| Compound | System | Theory | Remark | Minimum energy thermochemically required for the reaction at 0 K [eV] |
|---|---|---|---|---|
| gas-phase dissociative electron attachment e⁻ + AlCl2(hfac) → AlCl2⁻ + hfac | hfac: hexafluoroacetylacetonato | B2GP-PLYP-D3(BJ)//ωB97X-D3(BJ) | not checked against measurements | 3.83 |
| gas-phase electron-impact dissociative ionization SiOI + e⁻ → I⁺ + SiO + 2e⁻ | - | B2GP-PLYP-D3(BJ)//ωB97X-D3(BJ) | not checked against measurements | 10.83 |